Simulation summary

U3O8 (space group Cmmm), started as C222
functional: rVV10+U
magnetic moment: 0.18 μB/atom

MgMnRh2 (space group Fm-3m, #225), lattice parameters set to MgTaRh2 values
functional: r2SCAN+SOC
magnetic moment: 1.08 μB/atom

FePtCuNi2 (space group Pm), Pm order with 47% unlike pairs
functional: PBEsol
magnetic moment: 0.77 μB/atom

Sc2FeZn4Ge2 (space group I4/mmm), spins ferromagnetic
functional: BLYP
magnetic moment: 0.20 μB/atom

Rb2MoWCl12 (space group R-3m, #166)
functional: MGGAC
magnetic moment: 0.12 μB/atom

bismuth chromite (space group R3c, #161)
functional: vdW-DF-C09
remark: not the ground state
magnetic moment: 0.60 μB/atom
lab value: BiCrO3 (C2/c): saturation moment per atom = 0.01 μB (in a saturating field, approximate weak net moment of antiferromagnet, below 120 K)

NiMnSb2O8 (space group Cmmm, #65)
functional: TM
magnetic moment: 0.42 μB/atom

Fe2Pd5 (space group C2/c, #15), uniaxial strain ε = -2.4% along [010]
functional: EV93
magnetic moment: 1.13 μB/atom